DFT results

Task: estimate the r2SCAN meta-GGA result for YRuSiH (P4/nmm) (wavelength: 633, thickness: 10).
Answer: smallest eigenvalue of the plasma frequency tensor 2.79 eV, spectral reflectance at 633 nm 45 %, LSPR quality factor −ε′/ε″ (λ = 633 nm) 0.00, L* 74, a* (+ red, − green) -5 and color coordinate b* 12

Q: What does r2SCAN+rVV10 give for cubic CuCs2SbCl6 (Fm-3m)?
A: The mass density is 4.02 g/cm^3, the E_compound − E_competing phases is 17 meV per atom and the cohesive energy per atom is 3.20 eV/atom.

Q: What does r2SCAN+D4 give for trigonal Mo2WSe2S4 (P3m1)?
A: The DOS effective mass of electrons mde is 2.29 mₑ, the smallest vertical gap to the next band up among states near the conduction band edge is 0.00 eV, the m*e along the lightest axis is 0.43 mₑ, the interband spacing to the next-higher band at the electron band edge is 0.00 eV, the hole density-of-states effective mass is 2.05 mₑ and the minimum splitting between the top two valence bands near the VBM is 0.07 eV.

Task: estimate the r2SCAN+rVV10 result for Sn3(PO4)F3 (R3).
Answer: mass density 4.63 g/cm^3, E_compound − E_competing phases -9 meV per atom and cohesive energy per atom 4.75 eV/atom

Task: estimate the r2SCAN+rVV10 result for Dy3AgSiSe7 (P63) (remark: 4f moments left out).
Answer: net magnetic moment μ 0.00 μB per atom

Task: estimate the r2SCAN+rVV10 result for tetragonal YCs3F6 (I4/mmm).
Answer: mass density 4.10 g/cm^3, E_compound − E_competing phases 95 meV per atom and cohesive energy per atom 4.73 eV/atom

Task: estimate the GGA-PBEsol result for monoclinic ordered IrGe0.5Si0.5 (P21/m).
Answer: volume per atom 14.7 Å3/atom

Q: What does GGA-PBEsol give for tetragonal Pd2MgY2 (P4/mbm)?
A: The heat of formation is -0.76 eV/atom.